{"compound": "one excess Mo atom in hydrogenated a-SiCN at 39 at.% H", "system": "total charge +1, E_F halfway between the band edges, sample mean over cells with the metal at each cell's lowest-energy site", "method": "DFT (r2SCAN)", "remark": "not checked against measurements; the glass is a bond-switching model; the glass settled further in some cells", "solution energy (against bulk Mo) [eV]": 3.72, "solution energy (against a free Mo atom) [eV]": -1.90}
{"compound": "amorphous SiOCN with 11 at.% H (Si40O40N18C10H14 model)", "system": "one CO molecule, energetically preferred site in one glass model, centered 2.73 Å from the nearest atom of the unperturbed network, closest approach O–H at 2.47 Å", "method": "rev-vdW-DF2 on r²SCAN+rVV10 geometries", "remark": "not checked against measurements; the glass is a bond-switching model; for the intact gas, which may also react with the glass", "solution energy (from the free gas, negative if bound) [eV]": -0.34}
{"compound": "vitreous SiO2", "system": "one Cl2 molecule, energetically preferred site in one glass model, centered 3.02 Å from the nearest atom of the unperturbed network, closest approach Cl–O at 2.52 Å", "method": "rev-vdW-DF2 on r²SCAN+rVV10 geometries", "remark": "not checked against measurements; a learned potential made the glass", "solution energy (from the free gas, negative if bound) [eV]": -0.25}
{"compound": "Ru_i in amorphous Si2N2O", "system": "total charge +3, E_F halfway between the band edges, sample mean over cells with the metal at each cell's lowest-energy site", "method": "r²SCAN+rVV10 on r²SCAN geometries", "remark": "not checked against measurements; a learned potential made the glass; the guest binds to a flaw of the glass in some cells", "solution energy (against bulk Ru) [eV]": 7.95, "solution energy (against a free Ru atom) [eV]": 1.28}
{"compound": "nickel monoaluminide", "space_group": "Pm-3m", "system": "V_Ni–B complex, B adjacent to 8 Al and 6 Ni, including the cost of creating the vacancy, B2H6 as B source with H2 as by-product, elemental reservoir for the removed Ni", "method": "r²SCAN+rVV10 on rescaled r²SCAN geometries", "remark": "not checked against measurements", "solution energy (without zero-point energy) [eV]": 2.74, "solution energy (with zero-point energy from r2SCAN) [eV]": 2.35}
{"compound": "an extra Ru atom in amorphous HfAl2O5", "system": "charge +2, Fermi level at mid-gap, mean over cells' lowest sites", "method": "DFT (r2SCAN)", "remark": "not checked against measurements; a learned potential made the glass; the glass settled further in some cells", "solution energy (against bulk Ru) [eV]": 2.62, "solution energy (against a free Ru atom) [eV]": -3.66}
{"compound": "molybdenum monocarbide", "space_group": "P-6m2", "system": "substitutional Al on the C site", "method": "optB86b-vdW on r²SCAN geometries", "remark": "not checked against measurements", "solution energy (against bulk Al and diamond) [eV]": 5.28}
{"compound": "Ti5Si3", "space_group": "P63/mcm", "system": "interstitial Ni", "method": "PBEsol on r²SCAN geometries", "remark": "not checked against measurements; a lower electronic state may exist", "solution energy (against bulk Ni) [eV]": 0.35}
{"compound": "AlTi2C", "space_group": "P6_3/mmc", "system": "V_Al–B complex, B uptake from B2H6 with H2 evolution, at a site bordered by 4 Al and 4 Ti, counting the cost of creating the vacancy by moving one Al to its elemental phase", "method": "RPBE on rescaled r²SCAN geometries", "remark": "not checked against measurements", "solution energy (without zero-point energy) [eV]": 2.49, "solution energy (with zero-point energy from r2SCAN) [eV]": 2.10}
{"compound": "an extra Au atom in amorphous As2Se3", "system": "charge 0, mean over cells' lowest sites", "method": "r²SCAN+rVV10 on r²SCAN geometries", "remark": "not checked against measurements; a learned potential made the glass; the guest binds to a flaw of the glass in some cells; charge or spin leaves the guest in some cells", "solution energy (against bulk Au) [eV]": 0.49, "solution energy (against a free Au atom) [eV]": -3.33}
{"compound": "TiN", "space_group": "Fm-3m", "system": "Mo on Ti's site, rich limits set by the pure elements or spontaneous vacancies, ignoring other compounds", "method": "PBEsol on r²SCAN geometries", "remark": "not checked against measurements", "solution energy (Ti-rich, Mo from bulk Mo) [eV]": 1.92, "solution energy (N-rich, Mo from bulk Mo) [eV]": -0.62}
{"compound": "one Co interstitial in porous carbon-doped oxide (SiCOH) with a methyl-to-Si ratio of 2/3", "system": "total charge +2, E_F halfway between the band edges, sample mean over cells with the metal at each cell's lowest-energy site", "method": "HSE06 on r²SCAN geometries", "remark": "not checked against measurements; the glass is a bond-switching model", "solution energy (against a free Co atom) [eV]": -0.30}